compound & space group & system & method & remark & result \\
\hline
SnZn₂Pt₉ & #123 & - & TM & - & mean density of states in a window of roughly ±0.4 eV centred on EF 0.697 states/eV per atom \\
PdRuSi₄ & #166 & - & WC & - & mean density of states in a window of roughly ±0.4 eV centred on EF 0.372 states/eV per atom \\
anti-NiAs-type niobium mononitride & - & - & DFT-LDA & - & mean density of states in a window of roughly ±0.4 eV centred on EF 0.220 states/eV per atom \\
Au6GeBi2 & P-3 & - & BLYP & - & mean density of states in a window of roughly ±0.4 eV centred on EF 0.318 states/eV per atom \\
AuVZr₂N & #123 & Cr substitutional on vanadium, 25% Cr-doped & GGA-PBEsol & - & mean density of states in a window of roughly ±0.4 eV centred on EF 0.660 states/eV per atom; spin polarisation of the electronic states near the Fermi level 0.86 %; total magnetization of the cell 0.664 μ_B; highest spin moment of any atom 0.709 μ_B \\
CuIrLa & #12 & - & r²SCAN & - & mean density of states in a window of roughly ±0.4 eV centred on EF 0.511 states/eV per atom \\
CuPd₄ & #139 & Ni substitutional on Cu, substituted fraction x = 1/5 & r²SCAN & doubtful & mean density of states in a window of roughly ±0.4 eV centred on EF 1.152 states/eV per atom \\
InGa2B2Sb5 & Cm & - & DFT-LDA & - & mean density of states in a window of roughly ±0.4 eV centred on EF 0.145 states/eV per atom \\
Al₇Mg₂Ca₃ & #12 & - & r²SCAN & - & mean density of states in a window of roughly ±0.4 eV centred on EF 0.390 states/eV per atom \\
CuIrSc₂ & #123 & neutral missing Ir atom, 32-atom simulation cell & r²SCAN & - & mean density of states in a window of roughly ±0.4 eV centred on EF 0.600 states/eV per atom \\
Nb6InS8 & P3 & - & HSE & - & mean density of states in a window of roughly ±0.4 eV centred on EF 0.171 states/eV per atom \\
Mg5Pt3 & I4/mcm & - & r2SCAN+SOC & - & mean density of states in a window of roughly ±0.4 eV centred on EF 0.350 states/eV per atom \\
Zr2TaNbTe8 & P-3m1 & Sb substituting for Te (site 1 of 4), 1 in 24 & TASK & - & mean density of states in a window of roughly ±0.4 eV centred on EF 0.407 states/eV per atom \\
Al₃AgCo & #156 & Fe substitutional on Al (9-fold site), substituted fraction x = 1/27 & vdW-DF & - & mean density of states in a window of roughly ±0.4 eV centred on EF 0.339 states/eV per atom; spin polarisation of the electronic states near the Fermi level -7.28 %; total magnetization of the cell 3.688 μ_B; highest spin moment of any atom 2.758 μ_B \\
RhSrAs & #194 & Y substitutional on Sr, substituted fraction x = 1/8 & HISS & doubtful: the cells may differ in a second way, such as a distortion that only some of them made, so their differences needn't come from the stated change & mean density of states in a window of roughly ±0.4 eV centred on EF 0.474 states/eV per atom \\
WAl3 & Pmm2 & - & r²SCAN & - & mean density of states in a window of roughly ±0.4 eV centred on EF 0.312 states/eV per atom \\